a-InGaZnO4 at a low density of 5.53 g/cm³, O atom (bonded to 2 Ga and 1 Zn; 1.83 Å from the defect) at interstitial H (charge -1; as a hydroxyl; nearest metals Ga at 2.4 Å, Zn at 2.5 Å, Zn at 2.5 Å, Zn at 2.9 Å and Ga at 3.1 Å) by r²SCAN (remark: such values missed their lab check; a learned potential made the glass; it may ionize in a larger cell; metals trap two of the electrons, and in HSE06 such forms are almost never as stable as charge +1; includes a lasting rearrangement of the glass) -> C_Q(¹⁷O) 3.22 MHz, electric field gradient asymmetry parameter 0.45